* (2×1)-reconstructed Si(100) surface with each dimer atom capped by one H, O atom (in O3Ru; bonded to Ru, and to Si of the surface) of reacted RuO4 (split into O2Ru (on Si) and 2 × O (on Si)), adsorbed at a surface density of 0.85 × 10¹⁴ per cm²: r2SCAN+rVV10 (remark: other products may be lower) bond distance R(O–Ru) 2.06 Å, O–Si(surf) bond length 1.63 Å, z coordinate relative to the highest non-hydrogen atom of the slab without adsorbate 1.2 Å
* clean Ir(111), O atom (in O3Ru; bonded to Ru) of reacted RuO4 (split into O3Ru (on Ir) and O (on Ir)), adsorbed at a surface density of 0.98 × 10¹⁴ per cm²: r2SCAN+rVV10 (remark: other products may be lower) bond distance R(O–Ru) 1.67 Å, z coordinate relative to the highest non-hydrogen atom of the slab without adsorbate 3.5 Å
* Ru(0001), with a quarter layer of O in hcp hollows (2×2), surface O atom (bonded to Ru, and to B of the adsorbate; 0.9 Å above the adsorbate-free surface's top heavy atom) beside reacted BH3 (split into BH2 (on O and Ru) and H (on Ru)), coverage 0.99 per nm²: r2SCAN+rVV10 (remark: other products may be lower) bond distance R(O–Ru) 2.12 Å, d(O–B_ads) 1.32 Å
* clean Rh(111), O atom (in O3Ru; bonded to Ru, and to Rh of the surface; one of 2 alike) of reacted RuO4 (split into O3Ru (on Rh) and O (on Rh)), adsorbed at a surface density of 1.01 × 10¹⁴ per cm²: r2SCAN+rVV10 (remark: other products may be lower) bond distance R(O–Ru) 1.80 Å, O–Rh(surf) bond length 1.97 Å, z coordinate relative to the highest non-hydrogen atom of the slab without adsorbate 2.1 Å
* clean RuAl(110) surface, O atom (in O3Ru; bonded to Ru, and to 2 Al and Ru of the surface) of reacted RuO4 (split into O2Ru (on Al and Ru) and 2 × O (on Al and Ru)), adsorbed at a surface density of 1.00 × 10¹⁴ per cm²: r2SCAN+rVV10 (remark: other products may be lower) bond distance R(O–Ru) 2.28 Å, min. O-Al bond length (to surface) 1.85 Å, longest O–Al(surf) bond length 1.86 Å, O–Ru(surf) bond length 2.27 Å, z coordinate relative to the highest non-hydrogen atom of the slab without adsorbate 1.2 Å
* CH3-functionalized a-SiO2 with 4.1 Si-CH3 sites per nm², O atom (in O4Ru; bonded to Ru; one of 2 alike) of reacted RuO4 (turned into CH3O4Ru (with CH3 from the slab, on Si)), adsorbed at a surface density of 0.69 × 10¹⁴ per cm²: r2SCAN+rVV10 (remark: one small patch, and a learned potential made the glass; other products may be lower) bond distance R(O–Ru) 1.68 Å, z coordinate relative to the highest non-hydrogen atom of the slab without adsorbate 0.8 Å
* bare W(110), O atom (bonded to Ru, and to 3 W of the surface; one of 3 alike) of intact adsorbed RuO4, coverage 0.88 per nm²: r2SCAN+rVV10 (remark: partly dissociated, with a bond stretched by over 18%; at best metastable, as a reacted form is lower) bond distance R(O–Ru) 2.10 Å, min. O-W bond length (to surface) 2.07 Å, longest O–W(surf) bond length 2.22 Å, z coordinate relative to the highest non-hydrogen atom of the slab without adsorbate 1.3 Å
* bare C54-TiSi2(001), O atom (bonded to Ru, and to Si and Ti of the surface; one of 2 alike) of intact adsorbed RuO4, coverage 0.64 per nm²: r2SCAN+rVV10 (remark: the thin slab distorts; the surface is metastable, as it has a lower form; partly dissociated, with a bond stretched by over 18%; at best metastable, as a reacted form is lower; a bond of the surface opens) bond distance R(O–Ru) 2.11 Å, O–Si(surf) bond length 1.66 Å, O–Ti(surf) bond length 2.16 Å, z coordinate relative to the highest non-hydrogen atom of the slab without adsorbate 1.6 Å
* (111) face of TiN with a full O adlayer, one-third H-capped, occupying the positions of the missing next N layer, O atom (bonded to Ru, and to 2 Ti of the surface) of intact adsorbed RuO4, adsorbed at a surface density of 1.08 × 10¹⁴ per cm²: r2SCAN+rVV10 (remark: an idealized termination; partly dissociated, with a bond stretched by over 18%; a bond of the surface opens) bond distance R(O–Ru) 2.01 Å, min. O-Ti bond length (to surface) 1.96 Å, longest O–Ti(surf) bond length 1.97 Å, z coordinate relative to the highest non-hydrogen atom of the slab without adsorbate 1.9 Å